CsMoAsO₆ (space group Ima2) / r²SCAN / theoretical Kane energy EP of the lowest direct interband transition: 0.29 eV
LuNiCd₂ (space group Cmcm) / a learned potential, at 300 K with vibrations, on a structure that the potential relaxed and DFT didn't / vibrationally corrected equilibrium volume at 300 K (machine learning interatomic potential): 19.40 Å3/atom
ScNiAs (space group Pnma) / r2SCAN+rVV10 / net magnetic moment μ: 0.00 μ_B/atom
Ra₂WO₅ (space group Pna2₁) / G0W0 with spin-orbit coupling / theoretical band-gap energy: 4.78 eV